Computed values

Calculations on monoclinic MnCu2SiS3Se [Cm] (pressurized to 7.5 GPa) with r²SCAN0 yield a calculated electronic band gap of 3.32 eV.